Computed values

Task: estimate the one-shot HSE06 on r2SCAN+rVV10 orbitals and geometries result for a freestanding (111)-oriented film of cubic HfO2 (P-43m, 5 cation layers thick) (at +3% biaxial strain, bare, held to its symmetry) (remark: not checked against measurements).
Answer: energy of the equally strained crystal that it was cut from relative to the bulk monoclinic (P21/c) phase without strain 231.7 meV per cation

Q: What does PBEsol on r2SCAN+rVV10 geometries give for a vacuum-separated ZrO2 (010) slab containing 6 cation planes and constructed from the non-centrosymmetric orthorhombic structure (space group Pca2_1) (polar c axis, +3% in-plane biaxial strain, unpassivated) (remark: not checked against measurements)?
A: The energy of the equally strained crystal that it was cut from relative to the bulk monoclinic (P21/c) phase without strain is 128.1 meV per cation.